DFT results

crystal; space group; theory; net spin moment [μB/atom]
YMnNi2; R-3m; r²SCAN; 0.00